Calculated properties

Ag2CuAl intermetallic (space group P4mm) / PBEsol / density of states within about 0.2 eV of the Fermi level: 0.258 states/eV per atom / mean Fermi velocity: 10.89 10⁵ m/s / shear modulus (Hill average): 36.64 GPa / Young's modulus (Hill average): 100.2 GPa / elastic constant C11: 146.1 GPa / elastic constant C12: 112.8 GPa
Ta2SiC (space group Immm) / r2SCAN / density of states within about 0.2 eV of the Fermi level: 0.249 states/eV per atom / mean Fermi velocity: 5.689 10⁵ m/s
TaV2SiC4 (space group P3m1) / HSE06 / density of states within about 0.2 eV of the Fermi level: 0.418 states/eV per atom
WCo3Al2 intermetallic (space group P4/mmm), (001)-plane biaxial strain: +1.5%, cell clamped out of plane / r2SCAN / density of states within about 0.2 eV of the Fermi level: 0.438 states/eV per atom / energy relative to the unstrained cell: 8.906 meV/atom / mean in-plane stress, positive in tension: 7.794 GPa
Ti2NiSi2 (titanium nickel silicide) (space group P4/mbm) / HSE06 / density of states within about 0.2 eV of the Fermi level: 0.349 states/eV per atom / shear modulus (Hill average): 113.5 GPa / Young's modulus (Hill average): 280.4 GPa / elastic constant C11: 308.9 GPa / elastic constant C12: 97.64 GPa / elastic constant C13: 129.1 GPa
Zr2PdZn3In2 (space group P-4m2), on the lattice of Zr2PdCu3In2 / HSE06 / density of states within about 0.2 eV of the Fermi level: 0.298 states/eV per atom
TiIr intermetallic (space group Cmmm), ε_biax = -0.75% in the (001) plane / GAM / density of states within about 0.2 eV of the Fermi level: 0.859 states/eV per atom / mean Fermi velocity: 3.629 10⁵ m/s / energy relative to the unstrained cell: 3.441 meV/atom / mean in-plane stress, positive in tension: -3.492 GPa
Ti5Cu intermetallic (space group Cmmm) / SG4 / density of states within about 0.2 eV of the Fermi level: 1.493 states/eV per atom
fluorite-type AuIn2, uniaxial strain ε = +0.75% along [110] / r2SCAN / density of states within about 0.2 eV of the Fermi level: 0.331 states/eV per atom / mean Fermi velocity: 12.13 10⁵ m/s / energy relative to the unstrained cell: -0.027 meV/atom / uniaxial stress, positive in tension: 0.174 GPa
Ba2PtZn intermetallic (space group Amm2) / r2SCAN / density of states within about 0.2 eV of the Fermi level: 0.700 states/eV per atom / mean Fermi velocity: 3.633 10⁵ m/s / Drude plasma energy (mean over directions): 3.051 eV / resistivity times mean free path, ρλ (mean over directions): 24.03 10⁻¹⁶ Ω m²
CaRuSi2 (calcium ruthenium silicide) (space group P4/mmm) / SCAN / density of states within about 0.2 eV of the Fermi level: 0.530 states/eV per atom / mean Fermi velocity: 3.272 10⁵ m/s
Pb4Si3C (space group P3m1) / PBEsol / density of states within about 0.2 eV of the Fermi level: 0.277 states/eV per atom / shear modulus (Hill average): 24.78 GPa / Young's modulus (Hill average): 64.13 GPa / elastic constant C11: 85.73 GPa / elastic constant C12: 38.45 GPa / elastic constant C13: 28.08 GPa